First-principles data

Task: estimate the HSE06 result for SrSn(AsO4)2 (space group P-3).
Answer: theoretical band gap 4.58 eV

Task: estimate the r²SCAN result for Ca3Au2Zn3 (space group #63).
Answer: reflectance (450 nm) 58 %, reflectance (550 nm) 65 %, reflectance (633 nm) 64 % and reflectance (650 nm) 65 %

Task: estimate the r²SCAN result for TiNb3Ir4 (space group P4/mmm).
Answer: interband ε2 (0.5 eV) 84, interband ε2 (0.75 eV) 48, interband ε2 (1 eV) 24, interband ε2 (1.25 eV) 14, interband ε2 (1.5 eV) 15 and interband ε2 (2 eV) 29

Q: What does r²SCAN give for Ta3Mo5 (space group #71)?
A: The interband ε2 (3 eV) is 20 and the interband ε2 (5 eV) is 19.